rVV10 run on AgNCO in No. 11, freestanding sheet, 3 layers finished: harmonic mean of the directional hole effective masses = 1.524 m_0
DFT-PBEsol run on BaMnPF in No. 129, (100) facet, 3.9 Å film finished: E_vac − EF = 3.44 eV
rVV10 run on Zr₃Te₂ in No. 139, neutral point defect Vac(Zr) (13-fold site), 25-atom cell, Zr-rich finished: defect formation enthalpy ΔHf = 2.38 eV
PET-OMat-S (machine-learned potential) run on MoWFe4Pt6 in I4/mmm finished: atomic volume = 14.5 A^3/atom
rVV10 run on Te2As2Se in R-3m, sheet, 1 layer finished: ionization energy = 5.13 eV
r²SCAN+rVV10 run on V₂ReMoS₈ in No. 25, neutral point defect Mo(V) (site 1 of 2), 24-atom cell finished: DOS near EF (about ±0.4 eV) = 0.194 states/eV per atom
r²SCAN+rVV10 run on FeP4 in C2221, (001) surface, 10.9 Å film finished: calculated band gap = 0.00 eV [measured: bulk FeP4 (monoclinic, P21/c): band gap 0.32 eV (300 K, thermal gap, twice the resistivity activation energy, resistivity vs temperature)]
DFT (LDA) run on Sc₂CuGa₂ in No. 127 finished: DOS near EF (about ±0.2 eV) = 0.675 states/eV per atom